Calculated properties

Q: What does r2SCAN meta-GGA give for TiAl3C3 [P6_3/mmc, hexagonal]?
A: The bulk modulus B is 193 GPa.

Task: estimate the r2SCAN meta-GGA result for Sr2Si5N8 [Pmn2_1, orthorhombic].
Answer: bulk modulus B 169 GPa

Q: What does r2SCAN meta-GGA give for Ni5SnAs [P4/mmm, tetragonal]?
A: The bulk modulus B is 179 GPa.

Q: What does r2SCAN meta-GGA give for η-manganese(II) nitride?
A: The bulk modulus B is 138 GPa.

Q: What does r2SCAN meta-GGA give for La2CoH6 [Fm-3m, cubic]?
A: The bulk modulus B is 78 GPa.

Task: estimate the r2SCAN meta-GGA result for Mn3Ni5 [Cmmm, orthorhombic].
Answer: bulk modulus B 168 GPa

Task: estimate the r2SCAN+rVV10 result for SiAsS [C2/m, monoclinic].
Answer: bulk modulus B 26 GPa

Q: What does r2SCAN meta-GGA give for Na4WO5 [P-1, triclinic]?
A: The bulk modulus B is 70 GPa.